Calculated properties

According to r2SCAN, NaTl3 [P63/mmc] has a ρ of 9.37 g/cm³, a ΔE vs. competing phases of -12 meV/atom, an E_coh of 1.93 eV per atom and a density of states at the Fermi level of 0.48 per eV per atom.

At the r²SCAN+U level, Pt₂CrO₆ [#31] shows a ρ of 9.24 g/cm³, a ΔE vs. competing phases of 44 meV/atom and a density of states at the Fermi level of 0.16 per eV per atom.